Computed values

- Rh3Be5 in I4/mmm: PBE formation energy -0.5 eV/atom